Computed values

r2SCAN+U gives MnGeF6 (P21/c) a largest spin moment within a sphere of 4.29 μB, a mean spin splitting in the top 1 eV of filled states of 0.001 eV, a mean spin splitting in the bottom 1 eV of empty states of 0.002 eV and a best other order less best altermagnet of 0.0 meV per magnetic atom.